Simulation summary

Task: estimate the Tersoff (force field) result for ordered Ge0.25Si0.75 (space group P3m1, no. 156) (-0.8% uniaxial deformation along [0001]).
Answer: V/N 20.5 Å³/atom